DFT results

spin-polarized r2SCAN+rVV10 on geometries relaxed without spin predicts that a shorted capacitor of tetragonal (P4mm) KNbO3 (001) between SrO-ended SrIrO3(001) electrodes (17 cation planes thick, ending in NbO2, cubic perovskite SrIrO3 strained to fit the film, abrupt single-domain model) (remark: the same calculation in HSE06 missed its lab check; sensitive to the k-mesh; carriers spilled into the film in r2SCAN+rVV10, so barriers and fields reflect a pinned band edge, not the interface) has an electron barrier (interface that the polarization points away from) of 0.07 eV, an electron barrier (interface that the polarization points toward) of -0.51 eV, a hole barrier (interface that the polarization points away from) of 1.91 eV and a hole barrier (interface that the polarization points toward) of 2.49 eV.

transition-state theory on HSE06-D3(BJ)//r2SCAN+rVV10 gives the reaction O-SiMe3* + O3 → O-SiMe2(CH2-OOOH)* (oxidant's insertion; following O-H* + SiMe3(NMe2) → O-SiMe3* + HNMe2; the grafted Si is bonded to one O of the surface) on α-cristobalite SiO2(101) with single silanols (one OH per surface Si) at 4.9 per nm² (periodic surface cell, 1.63 nm²) (remark: not checked against measurements; a spin crossing wasn't calculated; one determinant describes ozone poorly) a log10 of the rate constant of crossing the barrier in s⁻¹ (from the adsorbed state, 300 °C) of 6.7 and a log10 of the rate constant of crossing the barrier in s⁻¹ (from the adsorbed state, 400 °C) of 7.5.

r2SCAN predicts that the 180° domain wall parallel to (21-30) in AlN (wurtzite, P6_3mc) (IDB* model, kink interval 2½ cells, step mechanism: kink motion, biaxial strain (in the plane perpendicular to the polarization axis): -4%) (remark: not checked against measurements) has a wall energy of 330.6 mJ/m², a barrier for the whole wall to move one step of 303.5 mJ/m² and a change in polarization across the wall of 309.0 μC/cm².

HSE06 predicts that the fluorine interstitial (F_i) in cubic BAs [No. 216] (at the energy minimum of the migration path) (remark: a rival form or path lies close; not checked against measurements) has a relaxation volume (charge -1, Fermi level at the valence band top) of 10.3 Å³ and a relaxation volume (charge -1, Fermi level at the conduction band bottom) of 11.4 Å³.

rev-vdW-DF2//r2SCAN+rVV10 predicts that the reaction Mo(CO)5* + H2 → Mo(CO)4(H2)* + CO on β-Si3N4(0001) with 6.0 OH and 6.0 NH per nm², carrying the product of Mo(CO)6 → Mo(CO)5* + CO (simulation cell cross-section 1.50 nm²) (remark: not checked against measurements; the ligand could probably leave far faster unaided; the slab has a lower form) has an activation barrier (from the adsorbed state) of 1.27 eV and a transition-state energy (relative to the separated reactants) of 1.19 eV.

PBE0-D3(BJ) gives the gas-phase reaction TeH(tBu) → TeH2 + Me2C=CH2 (remark: not checked against measurements) an activation enthalpy at 298 K (one step) of 178.4 kJ/mol and an activation entropy at 298 K and 1 bar (one step) of 36 J/(mol K).

r2SCAN+rVV10 gives the reaction O-H* + SnMe(NMe2)3 → O-SnMe(NMe2)2* + HNMe2 (first ligand exchange) on hydroxylated wurtzite ZnO(0001), with 5.6 bridging OH per nm² (1.08 nm² cell) (remark: the polar slab has an unscreened field) a zero-point correction to the activation barrier (from the adsorbed state) of -0.10 eV, a zero-point correction to the transition-state energy (relative to the separated reactants) of -0.06 eV, a zero-point correction to the adsorption energy before reaction of 0.04 eV and a zero-point correction to the reaction energy (from the separated reactants to the separated products) of 0.09 eV.

HISS + one-dimensional multiphonon theory with HSE06 coupling gives boron on a lattice site adjacent to indium on a lattice site (BSi–InSi) in c-Si (net magnetization 1 μB (q = -1), 0 μB (q = -2)) (remark: the pair isn't bound at some charges; other routes probably dominate; such values missed their lab check badly, and real capture can be far faster) a direct multiphonon capture cross-section at 300 K (electron capture at charge -1) of 5e-19 cm².